First-principles data

optB86b-vdW predicts that a neutral Sb interstitial in K2Pb2AsSb (P3m1) (24-atom cell, from the pure elements) (remark: doubtful: it includes the strain energy of another functional's geometry) has a formation enthalpy of 1.54 eV.